DFT results

Within MACE-MPA-0 (machine-learned potential), Ti3V3CN5 (P3m1) is found to have a cell volume per atom of 9.2 Å³/atom. In the lab, NpSn3 (AuCu3 type, Pm-3m) shows an ordered moment of 0.3 μB (for Np, Mössbauer resonance). NpSn3 (P4/mmm) was studied in r2SCAN, where its near-Fermi-level density of states (DOS, window half-width ≈ 0.4 eV) equals 0.703 states/eV per atom and its largest atomic spin magnetic moment equals 3.847 μB. Ba4AsS3 (Pm-3m, #221) was studied in r2SCAN, where its near-Fermi-level density of states (DOS, window half-width ≈ 0.2 eV) equals 0.547 states/eV per atom. CdAl4P4Te (R3m, #160) (cell parameters taken from CdAl4P4Se) was studied in HSE06, where its calculated band gap equals 0.74 eV. HfZr3Mo2Si4 (Amm2, #38) was studied in r2SCAN+SOC, where its calculated band gap equals 0.00 eV. Within HSE06, Li3AsO4 (P-43n, #218) is found to have a calculated band gap of 5.97 eV. Within PBEsol, FeNi9Zn2 (P4/mmm, #123) is found to have a near-Fermi-level density of states (DOS, window half-width ≈ 0.4 eV) of 1.067 states/eV per atom, a spin polarization P close to the Fermi level of -33.65 % and a largest atomic spin magnetic moment of 2.627 μB. Fe3B2 (P4/mbm, #127) (at 6 GPa) was studied in PBEsol (remark: doubtful), where its lattice parameter c equals 2.809 Å.